Simulation summary

Ti4Si2CN in P-3m1, trigonal, neutral V(Ti) center (next to 3 N), 32-atom host supercell by DFT (r2SCAN) → mean radial displacement of the defect's first coordination shell (positive outward) 0.066 Å, max. displacement of host atoms 0.135 Å
Fe5Co in P4/mmm, tetragonal, neutral V(Fe) center (site 1 of 3), 24-atom host supercell by DFT-PBEsol → mean radial displacement of the defect's first coordination shell (positive outward) -0.067 Å, max. displacement of host atoms 0.067 Å
MoPt6Pd in P4/mmm, neutral Mo vacancy, 32-atom cell by DFT (r2SCAN) → mean radial displacement of the defect's first coordination shell (positive outward) -0.019 Å, max. displacement of host atoms 0.031 Å
K5PdO2Br in P4/mmm, tetragonal, neutral Pd(Br) center, 36-atom host supercell by DFT (r2SCAN) → mean radial displacement of the defect's first coordination shell (positive outward) -0.122 Å, max. displacement of host atoms 0.160 Å
Ni2SnSb in P-6m2, hexagonal, neutral V(Ni) center, 32-atom host supercell by DFT (r2SCAN) → mean radial displacement of the defect's first coordination shell (positive outward) -0.021 Å, max. displacement of host atoms 0.065 Å
CoAl5 in P3m1, trigonal, neutral V(Al) center (site 2 of 10), 48-atom host supercell by DFT (r2SCAN) → mean radial displacement of the defect's first coordination shell (positive outward) -0.172 Å, max. displacement of host atoms 0.211 Å
TiTaMoRu in F-43m, cubic, neutral Ru(Ti) center, 32-atom host supercell by DFT (r2SCAN) → mean radial displacement of the defect's first coordination shell (positive outward) -0.011 Å, max. displacement of host atoms 0.064 Å
RhPtGe in F-43m, cubic, neutral Pt(Rh) center, 24-atom host supercell by DFT (r2SCAN) → mean radial displacement of the defect's first coordination shell (positive outward) 0.036 Å, max. displacement of host atoms 0.036 Å
Co2Ga2Sn in P-3m1, neutral Ga vacancy, 30-atom cell by DFT-PBEsol → mean radial displacement of the defect's first coordination shell (positive outward) -0.048 Å, max. displacement of host atoms 0.243 Å
Zn3InFeO6 in R3m, rhombohedral, neutral V(O) center (site 4 of 6), 33-atom host supercell by DFT-PBEsol (remark: not the ground state) → mean radial displacement of the defect's first coordination shell (positive outward) -0.183 Å, max. displacement of host atoms 0.201 Å
InGa3Al3Sb7 in P1, triclinic, neutral V(Sb) center (site 5 of 7), 28-atom host supercell by DFT (r2SCAN) → mean radial displacement of the defect's first coordination shell (positive outward) -0.312 Å, max. displacement of host atoms 1.112 Å
V2S in P4/nmm, tetragonal, neutral S(V) center (14-fold site), 24-atom host supercell by r²SCAN+D3(BJ) → mean radial displacement of the defect's first coordination shell (positive outward) 0.025 Å, max. displacement of host atoms 0.164 Å
La9AlSn2 in P4/mmm, tetragonal, neutral Al(Sn) center, 24-atom host supercell by DFT (r2SCAN) → mean radial displacement of the defect's first coordination shell (positive outward) -0.019 Å, max. displacement of host atoms 0.030 Å
Al4Ta2C5 in C2/m, monoclinic, neutral V(Al) center (4-fold site), 33-atom host supercell by DFT (r2SCAN) → mean radial displacement of the defect's first coordination shell (positive outward) 0.117 Å, max. displacement of host atoms 0.142 Å
Zr8Ga4CN3 in P-3m1, trigonal, neutral V(N) center (site 2 of 2), 48-atom host supercell by DFT (r2SCAN) → mean radial displacement of the defect's first coordination shell (positive outward) 0.072 Å, max. displacement of host atoms 0.085 Å
AuAgF6 in P312, trigonal, neutral V(F) center, 24-atom host supercell by DFT (r2SCAN) → mean radial displacement of the defect's first coordination shell (positive outward) -0.216 Å, max. displacement of host atoms 0.401 Å
ordered BaMg1.5Zn0.5 in R-3m, rhombohedral, neutral V(Ba) center, 24-atom host supercell by DFT (r2SCAN) → mean radial displacement of the defect's first coordination shell (positive outward) 0.009 Å, max. displacement of host atoms 0.663 Å
ordered Mg0.2Hg0.8Se0.2Te0.8 in Imm2, orthorhombic, neutral V(Te) center (site 3 of 4), 30-atom host supercell by DFT (r2SCAN) → mean radial displacement of the defect's first coordination shell (positive outward) -0.147 Å, max. displacement of host atoms 1.796 Å
ordered CaMg0.5Zn1.5 in P63/mmc, hexagonal, neutral V(Ca) center, 36-atom host supercell by DFT (r2SCAN) → mean radial displacement of the defect's first coordination shell (positive outward) -0.058 Å, max. displacement of host atoms 1.594 Å
RbTaSBr4 in C2, monoclinic, neutral Br(S) center, 28-atom host supercell by r²SCAN+D3(BJ) → mean radial displacement of the defect's first coordination shell (positive outward) 0.535 Å, max. displacement of host atoms 0.535 Å
AgCu3In in P-1, triclinic, neutral V(In) center, 30-atom host supercell by DFT (r2SCAN) → mean radial displacement of the defect's first coordination shell (positive outward) -0.062 Å, max. displacement of host atoms 0.300 Å
Hf2IrAl3 in P63/mmc, hexagonal, neutral V(Al) center, 36-atom host supercell by DFT (r2SCAN) → mean radial displacement of the defect's first coordination shell (positive outward) -0.071 Å, max. displacement of host atoms 0.153 Å
RhPtGa4 in P4/mmm, tetragonal, neutral Pt(Rh) center, 48-atom host supercell by DFT (r2SCAN) → mean radial displacement of the defect's first coordination shell (positive outward) 0.043 Å, max. displacement of host atoms 0.045 Å
RbBeF3 in P212121, orthorhombic, neutral V(F) center (site 3 of 3), 40-atom host supercell by hybrid DFT (HSE06) → mean radial displacement of the defect's first coordination shell (positive outward) 0.066 Å, max. displacement of host atoms 0.115 Å
HfTaNb in P3m1, trigonal, neutral V(Nb) center, 27-atom host supercell by DFT (r2SCAN) → mean radial displacement of the defect's first coordination shell (positive outward) -0.038 Å, max. displacement of host atoms 0.341 Å
Zr6RuTe2 in P31m, neutral Zr vacancy (13-fold site), 27-atom cell by DFT (r2SCAN) → mean radial displacement of the defect's first coordination shell (positive outward) -0.026 Å, max. displacement of host atoms 0.117 Å
V6RhCu in Pm-3, cubic, neutral v(Cu) center, 32-atom host supercell by DFT (r2SCAN) → mean radial displacement of the defect's first coordination shell (positive outward) -0.009 Å, max. displacement of host atoms 0.010 Å
ordered Cd0.75Zn0.25S in Pm, monoclinic, neutral V(S) center (site 6 of 8), 32-atom host supercell by DFT (r2SCAN) → mean radial displacement of the defect's first coordination shell (positive outward) -0.266 Å, max. displacement of host atoms 0.644 Å
InAl3N3P in Pm, monoclinic, neutral V(P) center, 32-atom host supercell by DFT (r2SCAN) → mean radial displacement of the defect's first coordination shell (positive outward) -0.034 Å, max. displacement of host atoms 0.373 Å
TaCrP in P31m, neutral Cr vacancy, 27-atom cell by DFT (r2SCAN) (remark: doubtful) → mean radial displacement of the defect's first coordination shell (positive outward) -0.027 Å, max. displacement of host atoms 0.164 Å
TiTaC in P3m1, trigonal, neutral V(C) center, 27-atom host supercell by DFT (r2SCAN) → mean radial displacement of the defect's first coordination shell (positive outward) 0.074 Å, max. displacement of host atoms 0.102 Å
CoNiGe in Pmc21, orthorhombic, neutral Ni(Ge) center (next to 3 Co and 7 Ni), 24-atom host supercell by DFT-PBEsol → mean radial displacement of the defect's first coordination shell (positive outward) -0.010 Å, max. displacement of host atoms 0.135 Å